* thermally driven ALD of iridium on the (111) face of Ir from successive pulses of Ir(C5H7O2)(CO)<sub>2</sub>, HI and H<sub>2</sub>, doses: 10 Pa for 2 s then 100 Pa for 10 s then 100 Pa for 10 s, with 5 s purges, acac: acetylacetonate: a mean-field microkinetic model on optB88-vdW//rev-vdW-DF2 (worse than guessing on published processes) (remark: this model missed its lab check; the model has no sink for the precursor's carbon, so any that stays limits growth; unlimited, CVD-like growth from an endless supply of gas, with solid C favoured) net growth per cycle of iridium at a deposition temperature of 400 °C 9.0 atoms/nm²
* thermal ALD recipe for IrSi (pulse order: CpIr(ethylene)2, Si<sub>3</sub>H<sub>8</sub>) on IrSi(011) with Si surface termination (b < a < c cell), doses: 10 Pa for 2 s then 100 Pa for 10 s, with 5 s purges: a mean-field microkinetic model on r²SCAN+rVV10//rev-vdW-DF2 (worse than guessing on published processes) (remark: this model missed its lab check; growth from the precursor alone may be false; the model has no sink for the precursor's carbon, so any that stays limits growth; no growth of IrSi, with solid SiC favoured; that may be false, as this functional puts deposition too far uphill) net growth per cycle of iridium at a deposition temperature of 200 °C 0.00 atoms/nm², net growth per cycle of silicon at a deposition temperature of 200 °C 0.00 atoms/nm²